Calculated properties

formula; symmetry; functional; directionally averaged hole effective mass (harmonic mean) [m_0]
Cd3Be3Se5Te; P3m1, trigonal; r2SCAN; 0.398
BaSrBiVO6; R3, rhombohedral; r2SCAN; 0.860